DFT results

Task: estimate the result of a collision-limit estimate on ωB97M(2)//PBE0-D3(BJ) for the gas-phase reaction [ZnMeF]2 → 2 ZnMeF (remark: not checked against measurements).
Answer: log10 of an upper bound on the high-pressure rate constant in s⁻¹ at 200 °C 4.4, log10 of an upper bound on the high-pressure rate constant in s⁻¹ at 300 °C 6.6 and log10 of an upper bound on the high-pressure rate constant in s⁻¹ at 400 °C 8.1

Task: estimate the result of a collision-limit estimate on ωB97M(2)//PBE0-D3(BJ) for the gas-phase reaction [Li(OtBu)]2 → 2 Li(OtBu) (remark: not checked against measurements).
Answer: log10 of an upper bound on the high-pressure rate constant in s⁻¹ at 200 °C -8.3, log10 of an upper bound on the high-pressure rate constant in s⁻¹ at 300 °C -3.6 and log10 of an upper bound on the high-pressure rate constant in s⁻¹ at 400 °C -0.4

Task: estimate the result of a collision-limit estimate on ωB97M-V//PBE0-D3(BJ) for the gas-phase reaction [ZnHMe]2 → 2 ZnHMe (remark: not checked against measurements; at the collision or kT/h limit).
Answer: log10 of an upper bound on the high-pressure rate constant in s⁻¹ at 400 °C 13.1

Q: What does a collision-limit estimate on PBE0-D3(BJ) give for the gas-phase reaction Co(triaz)2 → Co(triaz) + triaz (triaz: 1,3-diisopropyltriazenido) (remark: not checked against measurements; a ground state's spin is unsure)?
A: The log10 of an upper bound on the high-pressure rate constant in s⁻¹ at 200 °C is -20.3, the log10 of an upper bound on the high-pressure rate constant in s⁻¹ at 300 °C is -13.2 and the log10 of an upper bound on the high-pressure rate constant in s⁻¹ at 400 °C is -8.1.